First-principles data

Crystal, Space group, System, Functional, Remark, Result
CuAl2, I4/mcm, "free-standing 1.12 nm thick (101) film, 18 atomic layers, both faces Al-terminated and cut 0.34 Å above the next Cu layer, with 4.3 N atoms/nm² adsorbed in an ordered layer on the top face, 300 K, current along [010]", r2SCAN, not checked against measurements; partly reconstructed from the ideal cut, ballistic conductance per width G/W at -0.2 eV relative to the Fermi level 7.02 G₀/nm; ballistic conductance per width G/W at -0.1 eV relative to the Fermi level 6.26 G₀/nm; ballistic conductance per width G/W at +0.1 eV relative to the Fermi level 5.90 G₀/nm; ballistic conductance per width G/W at +0.2 eV relative to the Fermi level 5.74 G₀/nm
tetragonal Os₂Al₃, "I4/mmm, #139", "freestanding 0.36-nm-thick (101)-oriented thin film, 6 atomic layers, both faces Al-terminated and cut 0.59 Å above the next Al layer, 300 K, current along [1-1-1]", RPBE on rescaled r2SCAN geometries, not checked against measurements, "ballistic conductance per unit width 1.29 G₀/nm; ballistic Landauer conductance per cross-sectional area G/A 0.272 ×10¹⁵ S/m²; specific ballistic conductance (G/A) divided by its bulk value 0.907; conductivity ratio σ/σ_bulk assuming equal, constant relaxation times 0.532"
tetragonal WSi₂, "I4/mmm, #139", "freestanding 2.95-nm-thick (110)-oriented thin film, 13 atomic layers, 300 K, current along [1-10]", PBEsol + non-self-consistent spin-orbit coupling on rescaled r2SCAN geometries, not checked against measurements, "ballistic conductance per unit width 9.33 G₀/nm; ballistic Landauer conductance per cross-sectional area G/A 0.245 ×10¹⁵ S/m²; specific ballistic conductance (G/A) divided by its bulk value 1.86; conductivity ratio σ/σ_bulk assuming equal, constant relaxation times 0.971"
cubic Mo₃Si, "Pm-3n, #223", "freestanding 1.16-nm-thick (100)-oriented thin film, 9 atomic layers, both faces Mo/Si-terminated, 300 K, current along the more conductive in-plane <100> axis", r2SCAN, not checked against measurements, ballistic conductance per width G/W at -0.2 eV relative to the Fermi level 12.1 G₀/nm; ballistic conductance per width G/W at -0.1 eV relative to the Fermi level 11.7 G₀/nm; ballistic conductance per width G/W at +0.1 eV relative to the Fermi level 13.0 G₀/nm; ballistic conductance per width G/W at +0.2 eV relative to the Fermi level 13.0 G₀/nm
tetragonal Al₃Hf, "I4/mmm, #139", "freestanding 1.41-nm-thick (112)-oriented thin film, D022 structure, 6 atomic layers, 300 K, current along [11-1]", r2SCAN, not checked against measurements, "ballistic conductance per unit width 6.44 G₀/nm; ballistic Landauer conductance per cross-sectional area G/A 0.354 ×10¹⁵ S/m²; specific ballistic conductance (G/A) divided by its bulk value 0.730; conductivity ratio σ/σ_bulk assuming equal, constant relaxation times 0.430"
WC, P-6m2, "free-standing 0.71 nm thick (0001) film, 5 atomic layers, both faces W-terminated, with 6.8 O atoms/nm² adsorbed in an ordered layer on the top face, 300 K, current along [11-20]", PBEsol + non-self-consistent spin-orbit coupling on rescaled r2SCAN geometries, not checked against measurements, "ballistic conductance per unit width 4.46 G₀/nm; ballistic Landauer conductance per cross-sectional area G/A 0.489 ×10¹⁵ S/m²; specific ballistic conductance (G/A) divided by its bulk value 1.64; conductivity ratio σ/σ_bulk assuming equal, constant relaxation times 1.45; G_bal/G_bal,clean along the same crystal direction 0.730"
HfSi2, Cmcm, "free-standing 0.73 nm thick (001) film, 4 atomic layers, 300 K, current along [1-10]", RPBE on rescaled r2SCAN geometries, not checked against measurements, "ballistic conductance per unit width 4.72 G₀/nm; ballistic Landauer conductance per cross-sectional area G/A 0.498 ×10¹⁵ S/m²; specific ballistic conductance (G/A) divided by its bulk value 1.99; conductivity ratio σ/σ_bulk assuming equal, constant relaxation times 2.57"
cubic OsAl, "Pm-3m, #221", "freestanding 3.15-nm-thick (100)-oriented thin film, 21 atomic layers, both faces Al-terminated, 300 K, current along [010]", PBEsol + non-self-consistent spin-orbit coupling on rescaled r2SCAN geometries, not checked against measurements, ballistic conductance per width G/W at -0.2 eV relative to the Fermi level 48.0 G₀/nm; ballistic conductance per width G/W at -0.1 eV relative to the Fermi level 45.2 G₀/nm; ballistic conductance per width G/W at +0.1 eV relative to the Fermi level 39.4 G₀/nm; ballistic conductance per width G/W at +0.2 eV relative to the Fermi level 36.5 G₀/nm
Rh, Fm-3m, "free-standing 1.14 nm thick (100) film, 6 atomic layers, with 6.9 Cl atoms/nm² adsorbed in an ordered layer on the top face, 300 K, current along [011]", RPBE on rescaled r2SCAN geometries, not checked against measurements; functionals differ widely on its moments, ballistic conductance per width G/W at -0.2 eV relative to the Fermi level 19.6 G₀/nm; ballistic conductance per width G/W at -0.1 eV relative to the Fermi level 18.1 G₀/nm; ballistic conductance per width G/W at +0.1 eV relative to the Fermi level 19.7 G₀/nm; ballistic conductance per width G/W at +0.2 eV relative to the Fermi level 18.9 G₀/nm
cubic HfN, "Fm-3m, #225", "freestanding 0.9-nm-thick (100)-oriented thin film, 4 atomic layers, 300 K, current along [001]", PBEsol on rescaled r2SCAN geometries, not checked against measurements, ballistic conductance per width G/W at -0.2 eV relative to the Fermi level 9.78 G₀/nm; ballistic conductance per width G/W at -0.1 eV relative to the Fermi level 10.8 G₀/nm; ballistic conductance per width G/W at +0.1 eV relative to the Fermi level 12.1 G₀/nm; ballistic conductance per width G/W at +0.2 eV relative to the Fermi level 12.9 G₀/nm
cubic Pt, "Fm-3m, #225", "freestanding 1.13-nm-thick (111)-oriented thin film, 5 atomic layers, with 7.5 O atoms/nm² adsorbed in an ordered layer on the top face, 300 K, current along [1-21]", RPBE on rescaled PBEsol geometries, not checked against measurements, ballistic conductance per width G/W at -0.2 eV relative to the Fermi level 19.5 G₀/nm; ballistic conductance per width G/W at -0.1 eV relative to the Fermi level 19.0 G₀/nm; ballistic conductance per width G/W at +0.1 eV relative to the Fermi level 15.4 G₀/nm; ballistic conductance per width G/W at +0.2 eV relative to the Fermi level 14.3 G₀/nm
PtAl, P213, "free-standing 0.73 nm thick (100) film, 6 atomic layers, both faces Al/Pt-terminated and cut 0.92 Å above the next Al/Pt layer, with 4.2 F atoms/nm² adsorbed in an ordered layer on the top face, 300 K, current along the less conductive in-plane <100> axis", r2SCAN, not checked against measurements, ballistic conductance per width G/W at -0.2 eV relative to the Fermi level 3.18 G₀/nm; ballistic conductance per width G/W at -0.1 eV relative to the Fermi level 3.19 G₀/nm; ballistic conductance per width G/W at +0.1 eV relative to the Fermi level 3.73 G₀/nm; ballistic conductance per width G/W at +0.2 eV relative to the Fermi level 4.51 G₀/nm
hexagonal Pd₂Si, "P-62m, #189", "freestanding 1.25-nm-thick (0001)-oriented thin film, 7 atomic layers, both faces Pd/Si-terminated and cut 1.75 Å above the next Pd/Si layer, 300 K, current along [11-20]", PBEsol on rescaled r2SCAN geometries, not checked against measurements, "ballistic conductance per unit width 4.06 G₀/nm; ballistic Landauer conductance per cross-sectional area G/A 0.254 ×10¹⁵ S/m²; specific ballistic conductance (G/A) divided by its bulk value 0.721; conductivity ratio σ/σ_bulk assuming equal, constant relaxation times 0.862"
hexagonal MoP, "P-6m2, #187", "freestanding 1.13-nm-thick (11-20)-oriented thin film, 7 atomic layers, with 5.6 H atoms/nm² adsorbed in an ordered layer on the top face, 300 K, current along [1-100]", PBEsol on rescaled r2SCAN geometries, not checked against measurements; functionals differ widely on its moments, "ballistic conductance per unit width 3.75 G₀/nm; ballistic Landauer conductance per cross-sectional area G/A 0.258 ×10¹⁵ S/m²; specific ballistic conductance (G/A) divided by its bulk value 0.416; conductivity ratio σ/σ_bulk assuming equal, constant relaxation times 0.106; ratio of majority-spin to total ballistic conductance 57 %"
orthorhombic NiSi, "Pnma, #62", "freestanding 3-nm-thick (010)-oriented thin film, 18 atomic layers, with 3.5 H atoms/nm² adsorbed in an ordered layer on the top face, 300 K, current along [100]", PBEsol on rescaled r2SCAN geometries, not checked against measurements, ballistic conductance per width G/W at -0.2 eV relative to the Fermi level 18.4 G₀/nm; ballistic conductance per width G/W at -0.1 eV relative to the Fermi level 18.6 G₀/nm; ballistic conductance per width G/W at +0.1 eV relative to the Fermi level 21.1 G₀/nm; ballistic conductance per width G/W at +0.2 eV relative to the Fermi level 22.4 G₀/nm
cubic OsSi, "Pm-3m, #221", "freestanding 1.1-nm-thick (111)-oriented thin film, 13 atomic layers, both faces Si-terminated, 300 K, current along [1-21]", r2SCAN, not checked against measurements, "ballistic conductance per unit width 8.18 G₀/nm; ballistic Landauer conductance per cross-sectional area G/A 0.575 ×10¹⁵ S/m²; specific ballistic conductance (G/A) divided by its bulk value 1.24; conductivity ratio σ/σ_bulk assuming equal, constant relaxation times 0.928"